Calculated properties

compound & symmetry & case & method & remark & result \\
\hline
monoclinic double perovskite MgLa₂HfO₆ & - & S(O) defect (site 1 of 3), 1 in 24 & optB86b-vdW & doubtful: it includes the strain energy of another functional's geometry & substitution energy 4.1 eV \\
TaNbW₂ & F4̄3m, No. 216 & Pb(Nb) defect, 1 in 8 & GGA-PBEsol & doubtful & substitution energy 2.7 eV \\
HfAuAl & P6₃/mmc, No. 194 & (112̄0) slab, 8.9 Å film & GGA-PBEsol & - & theoretical band-gap energy 0.0 eV \\
Mg₂Cd₄Se₃Te₃ & Cm, No. 8 & neutral V(Mg) defect (next to 3 Se and 1 Te), 36-atom cell & HSE & - & theoretical width of the largest electronic gap close to EF 1.694 eV; theoretical E_LUMO − E_HOMO 0.000 eV \\
W2Se3Te & - & S substituting for Se (site 1 of 3) in a sheet, 16.7% S & LDA & doubtful & electron affinity 5.4 eV \\
Ag8Cu & P-1 & - & EAM (force field) & - & volume 17 Å³/atom \\
HfTaC₂ & P4/nmm, No. 129 & (101) slab, 9.0 Å film & optB88-vdW & - & electronic density of states near the Fermi level (within about 0.2 eV) 0.228 states/eV per atom \\
HfTiSi & Pnma, No. 62 & - & TPSS & - & electronic density of states near the Fermi level (within about 0.4 eV) 0.926 states/eV per atom \\
TiNbCN & P6̄m2, No. 187 & P(C) defect (next to 5 Nb), 16.7% P & HISS & - & electronic density of states near the Fermi level (within about 0.4 eV) 0.316 states/eV per atom \\
NiAs-type titanium monosulfide & - & Co(Ti) defect, 1 in 18 & HSE & - & maximum local spin moment 1.974 μ_B \\
BaMnFeAs2 & I-4m2 & - & r²SCAN & - & maximum local spin moment 3.887 μ_B \\
Sr₂Zn₃Ga₄Si & P4̄m2, No. 115 & neutral Siᵢ defect, 30-atom cell & r²SCAN & - & electronic density of states near the Fermi level (within about 0.4 eV) 0.272 states/eV per atom \\